transition-state theory on optB88-vdW//r2SCAN+rVV10 predicts that the reaction Ru(chd)(CO)3 → Ru(chd)(CO)2* + CO (Ru(chd)(CO)3 = tricarbonyl(1,3-cyclohexadiene)ruthenium) at a full inhibitor layer of acetic acid (bound by AcOH + OH* → C2H3O2* + H2O; 3.4 per nm²) on a-SiO2 (4.1 OH/nm²) (supercell area 1.45 nm², p_gas = 10 Pa) (remark: not checked against measurements; one patch of a glass that a learned potential made; the slab has a lower form; with estimated vibrations) has a kB T² d ln k/dT for the reaction from the adsorbed state at 250 °C of 1.54 eV, a log10(k/s⁻¹) from the adsorbed state at 250 °C of -0.9, a log10 of the reverse rate constant in s⁻¹ at 250 °C of 10.6, an activation energy from the local Arrhenius slope for gaseous product desorption at 250 °C of 0.34 eV, a base-10 logarithm of the product desorption rate constant in s⁻¹ at 250 °C of 10.1 and a log10 of the reactive sticking probability at 250 °C of -11.6.